Computed values

* ordered SnS1.5Se0.25Te0.25 [#156], point defect Sb_{Sn} (site 4 of 4), site fraction 1/16: LDA (remark: doubtful: it includes the strain energy of another functional's geometry) substitution energy 0.9 eV
* yttrium ruthenium phosphide YRuP [#189], point defect Ni_{Ru}, site fraction 1/9: HSE density of states within about 0.4 eV of the Fermi level 0.223 states/eV per atom
* AuCu5 intermetallic [#189], (10-10) facet, thickness t = 7.8 Å: HSE (remark: doubtful) density of states within about 0.2 eV of the Fermi level 0.325 states/eV per atom
* strontium copper manganese germanide SrCuMnGe2 [#119]: GGA-PBEsol elastic constant C13 53.74 GPa, elastic constant C33 119.2 GPa, elastic constant C44 55.26 GPa, largest spin moment on one atom 3.179 μB, Poisson's ratio (Hill average) 0.240, longitudinal speed of sound in a polycrystal 4.664 km/s
* GaAl3PSb3 [R3m], (11-20) surface, 6.4 Å film: r²SCAN ionization potential 5.3 eV
* K2PdS2 [Immm], (100) surface, 9.0 Å film: r²SCAN work function 2.7 eV
* potassium thallium selenide KTlSe3 [#36], point defect Sn_{Tl}, site fraction 1/8: PET-OMat-S (machine-learned potential) substitution energy 0.4 eV
* Y3Ni2AuIn3 intermetallic [#157], point defect Sc_{Y}, site fraction 1/9: GGA-PBEsol substitution energy 0.3 eV
* calcium manganese iridium oxide CaMnIrO4 [#10]: vdW-DF-cx (remark: doubtful: the cell and its end members may not have kept one structure) energy of mixing from Ca2IrO4 and Mn2IrO4 in the Cmmm structure -38.49 meV/atom
* Ga3B5N4As4 [#8]: rev-vdW-DF2 (remark: doubtful) density of states within about 0.4 eV of the Fermi level 0.129 states/eV per atom
* Cr3FeCo8 intermetallic [#8]: r²SCAN volume 10 Å³ per atom
* InAl2P2As [#186]: PET-OMat-S (machine-learned potential) lowest optical phonon at the zone centre (negative if imaginary) 33.28 cm⁻¹
* Ti3Ir intermetallic [#225], point defect V_{Ir}^{0}, Ir-rich limit, 32-atom supercell: GGA-PBEsol formation energy 5.4 eV
* ordered Sn0.625Ge0.375O [#25]: r2SCAN+rVV10 volume 16 Å³ per atom
* strontium aluminum niobium oxide SrAlNbO5 [#15], point defect Sr_{i}^{0}, pure-element reservoirs, 32-atom supercell: GGA-PBEsol formation energy 0.9 eV
* tetragonal molybdenum monoboride, (100) facet, thickness t = 4.7 Å: GGA-PBEsol surface energy 4.0 J/m²
* rubidium sodium thallium fluoride Rb2NaTlF6 [#225], point defect Pb_{Tl}, site fraction 1/4: r²SCAN lattice constant a 8.830 Å, mean distance from the doped site to its 6 nearest neighbours 2.218 Å, change in volume per atom 1.229 %
* MgBeGe2P3Sb [#1]: SevenNet-l3i5 (machine-learned potential) transverse speed of sound in a polycrystal 2.458 km/s, elastic Debye temperature 293.4 K
* Ru2B3 [P63/mmc], Al substituting for B (6-fold site), 1 in 24: PET-OMAD-S (machine-learned potential) substitution energy 1.5 eV
* manganese nickel selenide MnNiSe2 [#164]: GGA-PBEsol net magnetic moment 0.8 μB per atom
* Ge5Si [#5], point defect V_{Ge}^{0} (site 2 of 6), Si-rich limit, 48-atom supercell: AM05 (remark: doubtful: it includes the strain energy of another functional's geometry) formation energy 2.7 eV
* BiSbTe3 [#11], isolated sheet, 1 monolayer: LDA ionization potential 5.4 eV
* ordered GaP0.8Sb0.2 [#8], point defect V_{Ga}^{0} (site 5 of 5), pure-element reservoirs, 30-atom supercell: r²SCAN formation energy 4.2 eV
* calcium silver sulfide CaAg2S2 [#164], point defect Hg_{Ag}, site fraction 1/18: r²SCAN lattice constant a 4.172 Å, lattice constant c 6.945 Å, mean distance from the doped site to its 7 nearest neighbours 2.849 Å, change in volume per atom 1.031 %